{"compound": "WMo2S5Te", "space_group": "P3m1", "system": "+0.5% biaxial strain in the (0001) plane", "method": "GFN1-xTB (tight binding)", "remark": "doubtful: it relaxed to a cell whose proportions differ from the given one's by over 8%", "lowest optical phonon frequency at Γ (imaginary shown as negative) [1/cm]": 20.57}
{"compound": "Al2Ca2O5", "space_group": "Fmmm, #69", "method": "PBEsol", "bulk modulus K [GPa]": 141}
{"compound": "Cs2KNb2O8Y", "space_group": "P3m1, #156", "method": "r2SCAN+D3(BJ)", "atomic volume [Å³ per atom]": 19.2}
{"compound": "HgMg2Se4Zn", "space_group": "P-4m2, #115", "method": "PBEsol", "atomic volume [Å³ per atom]": 25.8}
{"compound": "F6NiSn", "space_group": "R-3, #148", "method": "PBEsol", "lowest optical phonon frequency at Γ (imaginary shown as negative) [1/cm]": 123.1}
{"compound": "Sr2IrRuFe2Si4", "space_group": "C222", "method": "PBEsol", "calculated VBM–CBM gap [eV]": 0.00}
{"compound": "HfO6PbSc2", "space_group": "R3, #146", "method": "PBEsol", "bulk modulus K [GPa]": 152}
{"compound": "TaMnIrNi", "space_group": "Pmmm", "method": "PBEsol", "isotropic Poisson ratio (VRH)": 0.268, "polycrystalline longitudinal sound velocity [km/s]": 5.144, "vt (polycrystal) [km/s]": 2.897, "ΘD (elastic) [K]": 406.6}
{"compound": "AgScY", "space_group": "I4mm, #107", "method": "SevenNet-l3i5 (machine-learned potential)", "C44 [GPa]": 24.47, "isotropic Poisson ratio (VRH)": 0.318, "polycrystalline longitudinal sound velocity [km/s]": 3.525, "vt (polycrystal) [km/s]": 1.821, "ΘD (elastic) [K]": 208.5}
{"compound": "MoS2Se6W3", "space_group": "Pmm2, #25", "method": "r2SCAN+D3(BJ)", "cell length a [Å]": 3.264, "unit cell dimension b [Å]": 12.92, "c [Å]": 5.654, "ρ_calc [g/cm^3]": 8.253, "mean NN distance [Å]": 2.486, "average distance between W and its 6 nearest neighbours [Å]": 2.500}
{"compound": "InNbO4", "space_group": "P2/c, #13", "system": "shear strain of +4.5% between the [100] and [010] directions", "method": "PBEsol", "energy relative to the unstrained structure [meV per atom]": 4.460, "tangential stress [GPa]": 2.648}
{"compound": "LuAuSSe", "space_group": "R-3m", "method": "PBEsol", "remark": "without LO-TO splitting", "top zone-centre optical mode [1/cm]": 292}
{"compound": "Cd2Pb2S3Se", "space_group": "R-3m, #166", "method": "HSE06", "calculated VBM–CBM gap [eV]": 1.18}
{"compound": "Au3DyGa2", "space_group": "P6/mmm, #191", "method": "LDA+U", "remark": "doubtful: the cells may be in different spin or electronic states, so their differences needn't come from the stated change", "magnetization M [μB/atom]": 0.85}
{"compound": "AuNiRuV", "space_group": "Pmmm, #47", "method": "WC", "average DOS within approximately ±0.2 eV of the Fermi level [states/eV per atom]": 0.844, "mean carrier speed at the Fermi energy [10⁵ m/s]": 2.418, "spin polarisation in the vicinity of the Fermi level [%]": 48.80, "maximum local spin moment [Bohr magnetons]": 0.569}
{"compound": "F3P", "space_group": "Ama2, #40", "method": "r2SCAN+D3(BJ)", "lowest optical phonon frequency at Γ (imaginary shown as negative) [1/cm]": 28.28}
{"compound": "Br3Cl3GeNaSc", "space_group": "P1, #1", "method": "LAK", "remark": "doubtful", "electron effective mass m* [m0]": 6.01}
{"compound": "RbH2SeI", "space_group": "Pmma", "method": "PBEsol", "ΘD (elastic) [K]": 106.2}
{"compound": "Gd2AsO2", "space_group": "I4/mmm", "method": "PBEsol", "ρ_calc [g/cm^3]": 7.695, "mean NN distance [Å]": 2.449, "cell length a [Å]": 3.773, "c [Å]": 12.78, "average Gd-site bond length (4 nearest neighbors) [Å]": 2.225}
{"compound": "Pb3SSeTe2Zn", "space_group": "Pm, #6", "method": "r2SCAN", "mixing enthalpy with respect to Amm2 Pb3ZnSTe3 and Amm2 Pb3ZnSSe3 [meV per atom]": 11.46}
{"compound": "HgSSeZn", "space_group": "R3m, #160", "system": "(0001)-plane biaxial strain: -1.5%, cell clamped out of plane", "method": "optPBE-vdW", "lowest optical phonon frequency at Γ (imaginary shown as negative) [1/cm]": 14.09}
{"compound": "AuCMnSc2", "space_group": "P4/mmm, #123", "system": "external pressure of 4 GPa", "method": "r2SCAN", "remark": "not the ground state", "lowest optical phonon frequency at Γ (imaginary shown as negative) [1/cm]": 80.31}
{"compound": "rhombohedral perovskite KNbO3", "system": "(11-20) in-plane biaxial strain of -2%", "method": "QSGW", "calculated direct gap Eg,dir [eV]": 5.270}
{"compound": "BaPt5", "space_group": "P6/mmm, #191", "method": "r2SCAN", "electrical resistivity at 300 K [uOhm cm]": 19.2}